First-principles data

* anatase (titanium dioxide), substitutional Mn impurity at the Ti site, charge +1, spin 2, about Cs symmetry, nucleus: Ti with 6 O at 1.91 to 1.99 Å, 3.0 Å from the atom with the most spin: r2SCAN on HSE06 geometries (remark: not checked against measurements; a lower, rearranged state exists; a state with opposed spins is lower; the ground state is unsure) ⁴⁷Ti QCC -5.60 MHz